| Crystal | Symmetry | Case | Functional | Remark | Substitution energy [eV] |
|---|---|---|---|---|---|
| CaAgTaS4 | Cmcm | La substituting for Ca, 1 in 4 | revTPSS | doubtful: it includes the strain energy of another functional's geometry | 0.55 |